{"formula": "rutile stannic oxide", "sg": "P42/mnm, tetragonal", "xc": "r²SCAN", "net spin moment [μB/atom]": 0.00}
{"formula": "CaZnAsH", "sg": "R-3m", "xc": "r²SCAN", "net spin moment [μB/atom]": 0.00}
{"formula": "GeHg2O4", "sg": "Fddd, orthorhombic", "xc": "r2SCAN+rVV10", "net spin moment [μB/atom]": 0.00}
{"formula": "Na2LiGaF6", "sg": "R3", "xc": "r²SCAN", "net spin moment [μB/atom]": 0.00}
{"formula": "tetragonal copper cadmium germanium selenide", "xc": "r2SCAN+rVV10", "net spin moment [μB/atom]": 0.00}
{"formula": "As2BaNa2", "sg": "I4/mmm, tetragonal", "xc": "r²SCAN", "net spin moment [μB/atom]": 0.00}
{"formula": "cinnabar-type mercuric selenide", "xc": "optB86b-vdW", "net spin moment [μB/atom]": 0.00}
{"formula": "I2LiNa", "sg": "I-42d, tetragonal", "xc": "r²SCAN", "net spin moment [μB/atom]": 0.00}
{"formula": "BaBr2Cl4", "sg": "I4/mmm", "xc": "r²SCAN", "net spin moment [μB/atom]": 0.00}
{"formula": "As5Cd6Cs2", "sg": "R-3m, rhombohedral", "xc": "r²SCAN", "net spin moment [μB/atom]": 0.00}
{"formula": "LiRhSe2", "sg": "R-3m, rhombohedral", "xc": "r²SCAN", "net spin moment [μB/atom]": 0.00}
{"formula": "sodium peroxide", "sg": "I41/a, tetragonal", "xc": "r2SCAN+rVV10", "net spin moment [μB/atom]": 0.00}